Simulation summary

P-3m1 HfS2(0001) on Pmn21 Cu2ZnSiS4(010)
functional: r²SCAN+rVV10
work of separation: 0.341 J/m^2
shortest nearest-neighbour distance across the interface: 2.40 angstrom
interfacial dipole: 0.146 eV

trigonal BaMg₂Bi₂(0001)/hexagonal molybdenum disulfide (0001) junction
functional: r²SCAN+rVV10
work of separation: 0.456 J/m^2
shortest nearest-neighbour distance across the interface: 2.74 angstrom
interfacial dipole: -0.489 eV

hexagonal zinc oxide (11-20)/pyroxene-type BiGaO₃(001) junction
functional: r²SCAN+rVV10
work of separation: 1.52 J/m^2
shortest nearest-neighbour distance across the interface: 1.92 angstrom
interfacial dipole: -0.391 eV

fcc aluminum(111)/tetragonal Nb₅Ge₃(101) junction, fit 3
functional: r²SCAN+rVV10
work of separation: 2.95 J/m^2
shortest nearest-neighbour distance across the interface: 2.63 angstrom
ΔΦ (Al relative to Nb₅Ge₃): 0.361 eV